[r2SCAN meta-GGA] LaPd4Ag2 in I4/mmm, neutral Ag vacancy, 28-atom cell: mean outward displacement of first-shell atoms from the defect site = -0.042 Å, maximum atomic displacement in the host lattice = 0.121 Å
[r²SCAN+SOC] SrLa3Al8 in Cm, neutral La vacancy (next to 12 Al, 1 La and 3 Sr), 36-atom cell: near-Fermi-level density of states (DOS, window half-width ≈ 0.4 eV) = 0.513 states/eV per atom
[r²SCAN+rVV10] CaCrNiAs2 in I-4m2, W-on-Cr substitution, 1 of 5 replaced (remark: doubtful: it includes the strain energy of another functional's geometry): energy of substitution = 0.90 eV
[OFR2] Pb5S2Se3 in Immm (remark: doubtful): me* = 0.15 m0
[MS1] TaPd in P4/nmm, (100) slab, t_film = 6.6 Å: near-Fermi-level density of states (DOS, window half-width ≈ 0.2 eV) = 1.231 states/eV per atom
[DFT (PBEsol)] Sr3BiS4 in I4/mmm, (100) slab, t_film = 9.0 Å: near-Fermi-level density of states (DOS, window half-width ≈ 0.2 eV) = 0.134 states/eV per atom
[HSE06+BSE] AlGeO3 in P-31m, (10-10) surface, 4.2 Å film: binding energy of the first direct exciton = 1.759 eV, optical gap (lowest bright exciton) = 2.581 eV
[SevenNet-0 (machine-learned potential)] RbLiRuF6 in P312: wavenumber of the lowest-lying optical phonon at the Brillouin zone centre (negative if imaginary) = 56.34 cm⁻¹
[HISS] MgIn2HfO6 in R3: calculated widest band gap in the vicinity of the Fermi level = 5.130 eV, calculated gap between the highest occupied and lowest unoccupied levels = 5.130 eV
[r2SCAN meta-GGA] Ba2MgSbO6 in Fm-3m, Mn-on-Sb substitution, 1 of 4 replaced: spin polarization near the Fermi level = -67.58 %, M_tot per cell = 1.998 μB, maximum local spin moment = 2.088 μB
[r2SCAN meta-GGA] NbV3Mo2Si2 in Pmm2: average nearest-neighbor distance around Nb (CN = 14) = 2.811 Å
[DFT (PBEsol)] NbW2Mo, thin film exposing the (010) face, around 9 Å in thickness, indices relative to the ordered structure's axes, outermost Mo exchanged for Co: calculated bandgap = 0.00 eV
[DFT (PBEsol)] Co3NiCu3 in R3m, (11-20) slab, t_film = 3.7 Å: near-Fermi-level density of states (DOS, window half-width ≈ 0.2 eV) = 1.172 states/eV per atom, spin polarization near the Fermi level = -71.36 %, maximum local spin moment = 1.921 μB
[WC] CuAgB2C8N8 in F-43m (remark: doubtful: it includes the strain energy of another functional's geometry): energy of mixing ΔE_mix (reference states: CuBC4N4 and AgBC4N4, both in space group P-43m) = 23.25 meV/atom
[HSE06 hybrid DFT] WSTe in F-43m, As substituting for S, 1 in 16 (remark: doubtful: the cells may differ in a second way, such as a distortion that only some of them made, so their differences needn't come from the stated change): energy of substitution = 0.73 eV
[HSEsol+SOC] NbSn2S6, Al-on-Sn substitution in a sheet, 1 of 8 replaced: electron work function = 6.19 eV
[rVV10] SnZnS2 in Cm, ultrathin sheet, 1 monolayer (remark: doubtful): ionization potential (IP) = 6.08 eV
[HSE06 hybrid DFT] ScAl2 in P6/mmm, (11-20) slab, t_film = 11.1 Å (remark: doubtful: it includes the strain energy of another functional's geometry): surface energy = 1.30 J/m²
[HSE06 hybrid DFT] brownmillerite-type C2A, As-on-O substitution (site 1 of 3), As doping level: 5%: cell length a = 15.14 Å, lattice constant b = 5.327 Å, c-axis lattice parameter = 5.273 Å, average distance from the dopant site to its 2 nearest neighbors = 2.347 Å, relative change in mean atomic volume = 4.735 %
[r2SCAN meta-GGA] Hf4S7Se, neutral S vacancy (site 4 of 7) in a sheet, 36-atom cell (remark: doubtful): electron work function = 4.87 eV
[HSE06 hybrid DFT] MgLaSn in P31m, neutral native Sn interstitial, 27-atom supercell: near-Fermi-level density of states (DOS, window half-width ≈ 0.4 eV) = 0.451 states/eV per atom
[DFT (PBEsol)] MnCr2SnO6 in R3, Bi-on-Mn substitution, 1 of 4 replaced (remark: doubtful: the moment doesn't fit the electron count, so bands are partly filled on this k-mesh): M_tot per cell = 8.518 μB, maximum local spin moment = 4.094 μB
[PBEsol+D3(BJ)] MgCu2SiS2TeSe in Cm: energy of mixing ΔE_mix (reference states: MgCu2SiS2Se2 and MgCu2SiS2Te2, both in space group Fmm2) = 2.080 meV/atom
[PET-MAD-S 1.6 (machine-learned potential)] RaWF6 in R-3m, (11-20) slab, t_film = 7.6 Å: surface energy = 0.34 J/m²
[DFT (PBEsol)] ScAgSn in P63mc, (10-10) surface, 15.8 Å film: electron work function = 4.65 eV
[r²SCAN0] Cu2CdSiSe4 in Pmn2_1: calculated widest band gap in the vicinity of the Fermi level = 2.488 eV, calculated gap between the highest occupied and lowest unoccupied levels = 2.488 eV
[DFT (PBEsol)] La2ZnSi in P2_1/m, (010) slab, t_film = 4.1 Å: calculated bandgap = 0.00 eV
[DFT (PBEsol)] Co2Cu5Al5 in P3m1, Pt substituting for Co (next to 6 Al and 6 Co), 25% Pt: near-Fermi-level density of states (DOS, window half-width ≈ 0.4 eV) = 0.524 states/eV per atom, spin polarization near the Fermi level = -17.93 %
[LAK] Sn3SiO8 in P-4m2 (remark: doubtful: it includes the strain energy of another functional's geometry): energy of mixing ΔE_mix (reference states: SiO2 and SnO2, both in space group Fd-3m) = 27.14 meV/atom
[DD-r²SCANH] coesite (silicon(IV) oxide): calculated widest band gap in the vicinity of the Fermi level = 10.07 eV, calculated gap between the highest occupied and lowest unoccupied levels = 10.07 eV; vs experimental value: SiO2 (amorphous, fused silica): band gap = 9.0 eV (298 K)
[HISS] Cu2SiSe3 in Cmc2_1 (remark: doubtful): me* = 0.18 m0
[DFT (PBEsol)] Ag3Cu2Al3 in P3m1, neutral Cu monovacancy (next to 3 Al and 9 Cu), 32-atom cell, μi = μi(pure element): formation energy E_f = 0.89 eV